First-principles data

## Ca5TiSn4(BO3)10 in P-1
r²SCAN results
elastic constant C11: 287 GPa
elastic constant C12: 67.3 GPa
elastic constant C13: 107 GPa
elastic constant C22: 172 GPa
elastic constant C23: 101 GPa
elastic constant C33: 219 GPa

## BeAlF5 in C2/c
HSE results
calculated electronic band gap: 10.67 eV

## MgTiB4 in P6/mmm
r²SCAN results
Im ε_inter at ħω = 3 eV: 9.6
Im ε_inter at ħω = 5 eV: 7.3

## Mg2ZnWO6 in R3
r²SCAN results
K/G: 1.84
longitudinal sound velocity: 6.48 km s⁻¹
vt: 3.64 km s⁻¹
mean acoustic wave velocity: 4.05 km s⁻¹
Debye temperature: 548 K
minimum lattice thermal conductivity: 1.6 W/(m K)

## ZnBe2Te3 in Cc
r²SCAN shifted to the HSE06 gap results
direct-transition absorption onset at α = 1 × 10⁴ cm⁻¹: 3.50 eV
calculated absorption onset relative to the band gap: 0.73 eV
direct-transition absorption onset at α = 10 × 10⁴ cm⁻¹: 3.85 eV
direct optical absorption coefficient α at λ = 589 nm: 0.00 per μm
theoretical maximum power conversion efficiency of a 0.5 μm thick solar cell from direct absorption: 1.1 %

## C44H24N4 in P-1
r²SCAN+rVV10 results
Bader volume averaged over C sites: 10.4 Å³
Bader volume averaged over H sites: 6.7 Å³
Bader volume averaged over N sites: 22.4 Å³

## Sr2SnSeS3 in Ama2
r²SCAN + SOC results
valence-band spin-splitting energy: 0.00 meV
CB spin splitting: 0.00 meV

## La2MgZn4Ga3 in P-4m2
r²SCAN results
Bader volume averaged over La sites: 23.5 Å³
Bader volume averaged over Mg sites: 7.3 Å³
Bader volume averaged over Zn sites: 20.5 Å³
Bader volume averaged over Ga sites: 21.7 Å³